Simulation summary

Compound & Symmetry & Case & measured & Theory & Remark & Result \\
\hline
wurtzite cadmium(II) sulfide & P6$_3$mc, #186 & neutral interstitial Li (Li$_{i}$), 36 atoms/cell & undoped CdS (P63mc): band gap = 2.4 eV (295 K) & PBE+D3(BJ) & - & computed max. energy gap near E$_F$ 1.236 eV; computed energy gap between occupied and unoccupied states 0.000 eV \\
Li$_2$TaSbO$_6$ & R3, #146 & neutral native Li interstitial (Li$_{i}$), 40 atoms/cell & - & r2SCAN meta-GGA & - & computed max. energy gap near E$_F$ 3.569 eV; computed energy gap between occupied and unoccupied states 0.000 eV \\
HfZrTi2O8 & Pm & In substituting for Ti (site 2 of 2), 1 in 4 & - & PBE+U & - & computed max. energy gap near E$_F$ 3.616 eV; computed energy gap between occupied and unoccupied states 0.000 eV \\
ordered Hf$_{0.25}$Zr$_{0.75}$O$_2$ & Pmm2, #25 & neutral O-site vacancy (VO) (site 5 of 6), 24 atoms/cell & - & GGA-PBEsol & - & computed max. energy gap near E$_F$ 2.565 eV; computed energy gap between occupied and unoccupied states 0.897 eV \\
W2S3Se & P3m1 & neutral O interstitial, 24-atom cell & - & GFN1-xTB (tight binding) & - & computed max. energy gap near E$_F$ 0.883 eV; computed energy gap between occupied and unoccupied states 0.883 eV \\
magnesium iron fluoride Mg$_3$FeF$_8$ & Cmmm, #65 & neutral F-site vacancy (VF) (site 1 of 3), 24 atoms/cell & - & HSE06 hybrid DFT & doubtful & computed max. energy gap near E$_F$ 1.826 eV \\
GaB$_2$As$_3$ & Imm2, #44 & C-on-B substitution (CB), doped with 10% carbon & - & r²SCAN+rVV10 & - & computed max. energy gap near E$_F$ 0.441 eV; computed energy gap between occupied and unoccupied states 0.000 eV \\
ordered HfGe$_{0.5}$Si$_{0.5}$O$_4$ & I$\bar{4}$, #82 & neutral Si-on-Hf antisite (SiHf) (site 2 of 2), 24 atoms/cell & - & r2SCAN meta-GGA & - & computed max. energy gap near E$_F$ 3.316 eV; computed energy gap between occupied and unoccupied states 3.316 eV \\